bcc iron [Im3̄m] (starting from a body-centered cubic lattice) was studied in LDA (remark: doubtful: it includes the strain energy of another functional's geometry), where its energy relative to the hcp structure equals 128.2 meV/atom.
Within LDA (VWN), Pt [Im-3m] (remark: doubtful: it includes the strain energy of another functional's geometry) is found to have an energy relative to the hcp structure of 66.45 meV/atom.
titanium (Ti) [Fm3̄m] was studied in GFN1-xTB (tight binding), where its energy relative to the hcp structure equals -11.79 meV/atom.
cadmium (Cd) [R3̄m] was studied in r2SCAN+D3(BJ) (remark: doubtful: it includes the strain energy of another functional's geometry), where its energy relative to the hcp structure equals 26.21 meV/atom.